formula, case, functional, remark, Zn 1s BE shift (initial state only) vs. mean Zn BE of the defect-free film [eV], initial-state Zn 1s core-level binding energy shift relative to the same atom in the defect-free structure [eV]
amorphous-phase InGaZnO₄, "Zn atom (bonded to 3 O and 1 H; to 5 O without the defect; 1.77 Å from the defect) at an O vacancy holding one H (charge -1; as H on metal; the missing O was bonded to 1 In, 1 Ga and 2 Zn; nearest metals Zn at 1.9 Å, Zn at 2.1 Å, In at 2.7 Å, Ga at 2.7 Å and Zn at 3.1 Å)", r²SCAN, "not checked against measurements; a learned potential made the glass; metals trap two of the electrons, and in HSE06 such forms are almost never as stable as charge +1; without the cell's charged background, about 0.2 eV higher per unit of positive charge; with the core hole its sign may differ", 0.32, 0.25